Calculated properties

[r2SCAN] Hf2ScRh2In3 (Ama2) (remark: doubtful): alloy formation enthalpy from the P-62m parent compounds Hf3Rh2In3 and Sc3Rh2In3 = -3.077 meV/atom